With transition-state theory on HSE06-D3(BJ)//r²SCAN+rVV10, we obtain for the etch step F2(g) → F (on the site's neighbour Si) + F (on the site's own Si), with the surface's Si-Si parted (the first reaction of F2 near the Si-Si back bond of (*Si)(*SiF)2SiF) on (110) surface of silicon with every outermost atom terminated by a single fluorine atom (cell area 1.25 nm²) (remark: r2SCAN+rVV10 missed its lab check on barriers; another bond may react more easily) a log₁₀ of the barrier-crossing rate (s⁻¹ per free site) from the gas phase at 25 °C and 1 Torr of -1.7, a log₁₀ of the barrier-crossing rate (s⁻¹ per free site) from the gas phase at 250 °C and 1 Torr of 0.6 and a log₁₀ of the barrier-crossing rate (s⁻¹ per free site) from the gas phase at 600 °C and 1 Torr of 1.9. With r2SCAN, we obtain for diffusion of interstitial phosphorus in Mo3Si (Pm-3n) (highest saddle point for 3D diffusion, P coordinated by 5 Mo and 2 Si, host Mo displaced from lattice sites) a ħω of P (softer of two modes perpendicular to the path, fixed host) of 42 meV and a higher P vibrational frequency ħω normal to the jump path in a rigid host lattice of 70 meV. With HISS, we obtain for (V_N + F) near the interface of polar-oriented GaN with overlying Si3N4 (at a depth of 6.0 Å in GaN, measured from interface 2 between its N face (000-1) and Si3N4) (remark: one site in one model; shallow levels aren't counted) a q(E_F = E_VBM), GaN of 2 e and an equilibrium charge state with E_F at the conduction band edge of GaN of 0.00 e. Calculations on an In atom (bonded to 5 O; to 4 O without the defect; 2.87 Å from the defect) at interstitial H (charge -1; as a hydroxyl; nearest metals In at 2.5 Å, In at 2.7 Å, In at 2.8 Å, In at 2.9 Å and In at 2.9 Å) in amorphous form of In2O3 with LAK on r²SCAN geometries (remark: such values missed their lab check, which had only other elements; a learned potential made the glass; it may ionize in a larger cell; metals trap two of the electrons, and in HSE06 such forms are almost never as stable as charge +1; includes a lasting rearrangement of the glass) yield a ¹¹⁵In NQCC (C_Q) of 327 MHz. With optB88-vdW on rev-vdW-DF2 geometries, we obtain for an ordered monolayer of the phosphonic acid C6H7O3P (R-PO(OH)2 → RPO3H* + H*, R = phenyl, H* on a surface anion) on bare rutile SnO2(110) (2.33 molecules per nm², 1 per cell) (remark: this kind of calculation missed its lab check; sensitive to the slab's thickness; such changes were mostly too negative; protons moved, so the layer isn't quite the equation's product) a WF shift vs. uncoated substrate (flat-band vacuum-level step) of -1.41 eV. Calculations on interstitial chlorine in zinc-blende BP (q = +1) with HSE06 (remark: from a small supercell, whose images affect the defect strongly) yield a shortest Cl–B interatomic distance of 1.73 Å, a Cl–B stretching force constant for the nearest B atom of 19.1 eV/Å², a shortest Cl–P interatomic distance of 1.93 Å, a Cl–P stretching force constant for the nearest P atom of 23.0 eV/Å², a d(Cl–B) for the 2nd closest B atom of 2.33 Å and a radial Cl–B force constant k_r (2nd closest neighbouring B atom) of 4.8 eV/Å². Calculations on an O atom (bonded to 3 In and 1 Zn; 3.06 Å from the defect) at interstitial H (charge -1; as H on metal; nearest metals Zn at 1.6 Å, In at 1.9 Å, Zn at 2.2 Å, In at 3.2 Å and In at 3.2 Å) in amorphous In-Zn mixed oxide with a molar In-to-Zn ratio of 1:1 with HSE06 on r²SCAN geometries (remark: such values missed their lab check; a learned potential made the glass; usually not the lowest form at this charge) yield a ¹⁷O quadrupole coupling constant (C_Q) of -1.90 MHz. With CCSD(T)//ωB97X-D3(BJ), we obtain for the ligand-exchange pathway from SiH2I2 + Ga(CH3)3 to SiHI2CH3 + GaH(CH3)2 in the gas phase (remark: not checked against measurements; its basis overbinds saddles with such heavy atoms, so the barrier is probably too low) a Δ‡H at 298 K (singlet PES, referenced to separated reactants) of 78.2 kJ/mol.